formula	system	theory	remark	oxygen-17 quadrupolar coupling C_Q [MHz]	EFG asymmetry parameter η
a-InGaZnO<sub>4</sub> (cooling rate 270 K/ps)	O atom (bonded to 1 In and 3 Zn; 3.86 Å from the defect) at an O vacancy holding one H (charge +1; as H on metal; the missing O was bonded to 1 In and 3 Zn; nearest metals Zn at 1.9 Å, Zn at 1.9 Å, Zn at 2.3 Å, In at 2.4 Å and Ga at 3.6 Å)	DFT-r2SCAN	such values missed their lab check; a learned potential made the glass	2.59	0.13